Calculated properties

## CuCrS<sub>2</sub> (R3m), +1% (0001) biaxial strain
DFT-PBEsol results
strain along the (0001) plane normal: -0.689 %

## TiMoN2 (P63/mmc), -1% biaxial strain in the (0001) plane
DFT (LDA) results
strain along the (0001) plane normal: 0.469 %

## Sb<sub>2</sub>Se<sub>2</sub>Te (R-3m), +2% (0001) biaxial strain
PBE+D3(BJ) results
strain along the (0001) plane normal: -2.194 %

## Y<sub>3</sub>C<sub>2</sub>Br (P-3m1), -1.5% (0001) biaxial strain
DFT (LDA) results
strain along the (0001) plane normal: 0.894 %

## 4H-Ge, -1% (0001) biaxial strain
DFT-PBEsol results
strain along the (0001) plane normal: 0.413 %

## AuAlTe<sub>2</sub> (P3m1), -1.2% (0001) biaxial strain
DFT-PBEsol results
strain along the (0001) plane normal: 0.965 %

## rhombohedral LaAlO<sub>3</sub>, +2% (0001) biaxial strain
DFT (LDA) results
strain along the (0001) plane normal: -0.938 %

## Si<sub>2</sub>CGe (R3m), +0.8% (0001) biaxial strain
DFT-PBE results
strain along the (0001) plane normal: -0.518 %

## WMoS<sub>2</sub>Se<sub>2</sub> (P-6m2), +1.5% (0001) biaxial strain
PBE+D3(BJ) results
strain along the (0001) plane normal: -0.524 %

## Ta<sub>2</sub>NbW<sub>2</sub>C<sub>5</sub> (R-3m), -1.5% (0001) biaxial strain
DFT-PBEsol results
strain along the (0001) plane normal: 1.196 %

## InAlPAs (P3m1), -2.4% (0001) biaxial strain
DFT-PBE results
strain along the (0001) plane normal: 1.195 %

## LiIO3 (P63), -1% biaxial strain in the (0001) plane
DFT-PBE results
strain along the (0001) plane normal: 0.166 %